First-principles data

We ran rev-vdW-DF2 on the band of the Mo-O stretch of O bonded to Mo and Si (mixed with the Si-O stretch of O bonded to Mo and Si; one mode per cell) at the reacting site after the step O-MoCl4* + AlMe3 → O-MoMeCl3* + AlMe2Cl (earlier: MoCl5 binds at O-H and loses Cl as HCl) on (101) surface of α-cristobalite SiO₂ with 4.9 Q³ silanols/nm² (computational cell 1.6 nm² in area) (remark: the product may have lower forms) and found that its ⟨d⟩ of the stretching bonds is 1.808 angstrom.